First-principles data

ωB97M-V/C-PCM//B3LYP-D4 with no outer waters gives the complex formation equilibrium [Bi(H2O)8]³⁺ + HPO4²⁻ ⇄ [Bi(H2PO4)(OH)(H2O)4]⁺ + 3 H2O in aqueous medium (ligand, in any protonation state: phosphate) (remark: the same calculation in ωB97M-V/SMD missed its lab check) a decadic logarithm of the complexation constant at 25 °C of 35.4.
rev-vdW-DF2 gives interstitial sulfur just below the rhodium (111) surface (S coverage of 1.8 atoms/nm², most favorable site 2.15 to 4.3 Å beneath the surface) a vertical offset of S above the highest atoms of the clean substrate of -3.14 Å, a distance from the sulfur atom to its nearest rhodium neighbor of 2.14 Å and a partial charge on S from Bader analysis of -0.12 e.